## stannite copper cadmium tin sulfide, p-type conduction
r²SCAN + SOC results
remark: The undoped crystal's own electrons and holes change the coefficient by 10 μV/K or more up to 10¹⁸ per cm³ at 300 K, up to 10¹⁹ at 600 K and up to 10²⁰ at 900 K, and the second set's often at heavier doping and lower temperature too. Those values, of which some even have their sign reversed, hang on the gap, and on giving electrons and holes the same relaxation time. r2SCAN usually makes a gap too narrow. HSE06 gives these bands a gap of 1.07 eV
thermopower at room temperature for a doping level of 1e+18 cm⁻³: 572 μV/K
thermopower at room temperature for a doping level of 1e+19 cm⁻³: 390 μV/K
thermopower at room temperature for a doping level of 1e+20 cm⁻³: 214 μV/K
thermopower at room temperature for a doping level of 1e+21 cm⁻³: 74 μV/K